Simulation summary

RPBE gives a perfect crystal of hcp Ru (pulled normal to (10-13) at 0 K with the lateral lattice held and no shear, in its smallest cell, which allows no slip, tension positive) a normal stress under 13.5% tensile strain of 34.1 GPa, a normal stress under 15% tensile strain of 32.5 GPa, a normal stress under 18% tensile strain of 30.5 GPa and a normal stress under 21% tensile strain of 29.2 GPa.
r²SCAN predicts that C at interstitial positions of the Σ5 (210)[001] symmetric tilt grain boundary in fcc Cu (one C atom per 0.14 nm² of boundary, pulled along its normal at 0 K with the lateral lattice held, 30-site bicrystal 3.6 Å across at its narrowest with boundaries 12 Å apart, strain counted from the clean bicrystal's length, tension positive) has a normal stress under 18% tensile strain of 20.1 GPa, a normal stress under 19.5% tensile strain of 20.7 GPa, a normal stress under 20.25% tensile strain of 16.2 GPa and a normal stress under 21% tensile strain of 15.3 GPa.
RPBE gives CsCl-type RhAl, Σ3 (111)[1-10] symmetric tilt GB (pulled along its normal at 0 K with the lateral lattice held, 28-site bicrystal 4.2 Å across at its narrowest with boundaries 12 Å apart, 450 eV cutoff, strain counted from the clean bicrystal's length, tension positive) a normal stress under 0% tensile strain of -0.4 GPa, a normal stress under 3% tensile strain of 6.8 GPa, a normal stress under 6% tensile strain of 12.1 GPa, a normal stress under 9% tensile strain of 15.9 GPa, a normal stress under 10.5% tensile strain of 17.4 GPa and a normal stress under 11.25% tensile strain of 14.2 GPa.
RPBE predicts that the (103)[010] symmetric tilt grain boundary in C11b MoSi2 (pulled along its normal at 0 K with the lateral lattice held, 36-site bicrystal 3.2 Å across at its narrowest with boundaries 12 Å apart, 450 eV cutoff, strain counted from the clean bicrystal's length, tension positive) (remark: not fully relaxed) has a normal stress under 15% tensile strain of 19.2 GPa.
r²SCAN predicts that a perfect crystal of fluorite NiSi2 (pulled normal to (113) at 0 K with the lateral lattice held and no shear, in its smallest cell, which allows no slip, tension positive) has a normal stress under 18% tensile strain of 24.1 GPa, a normal stress under 21% tensile strain of 25.2 GPa, a normal stress under 24% tensile strain of 25.4 GPa, a normal stress under 24.75% tensile strain of 25.3 GPa, a normal stress under 25.5% tensile strain of 25.1 GPa and a normal stress under 27% tensile strain of 24.7 GPa.
r²SCAN predicts that bcc W (perfect crystal) (pulled normal to (112) at 0 K with the lateral lattice held and no shear, in its smallest cell, which allows no slip, tension positive) has a normal stress under 33.75% tensile strain of 51.6 GPa, a normal stress under 34.5% tensile strain of 51.5 GPa, a normal stress under 36% tensile strain of 51.4 GPa, a normal stress under 39% tensile strain of 50.9 GPa and a normal stress under 42% tensile strain of 50.2 GPa.
GGA-PBEsol predicts that the Σ3 (111)[1-10] symmetric tilt grain boundary in fluorite CoSi2 (pulled along its normal at 0 K with the lateral lattice held, 30-site bicrystal 3.8 Å across at its narrowest with boundaries 15 Å apart, 450 eV cutoff, strain counted from the clean bicrystal's length, tension positive) (remark: a lower structure of the boundary may exist; the cell has a further fault beside this boundary) has a normal stress under 15.75% tensile strain of 29.1 GPa.
RPBE predicts that perfect CsCl-structured IrAl (pulled normal to (112) at 0 K with the lateral lattice held and no shear, in its smallest cell, which allows no slip, tension positive) has a normal stress under 30% tensile strain of 29.6 GPa, a normal stress under 33% tensile strain of 29.5 GPa and a normal stress under 36% tensile strain of 29.3 GPa.